Within r2SCAN, Y substituting for La in La3Pt4 [R-3] (1 in 12) is found to have an electronic DOS in a window of about ±0.4 eV centered on the Fermi energy of 0.473 states/eV per atom.
Au3Cu [Pmmn] was studied in PBEsol+D3, where its electronic DOS in a window of about ±0.4 eV centered on the Fermi energy equals 0.258 states/eV per atom.
Hf2ZrTiSi8 [C222] was studied in revTPSS, where its electronic DOS in a window of about ±0.4 eV centered on the Fermi energy equals 0.342 states/eV per atom.
Within HSE06, ZrNbMoIr [F-43m] is found to have an electronic DOS in a window of about ±0.4 eV centered on the Fermi energy of 0.299 states/eV per atom.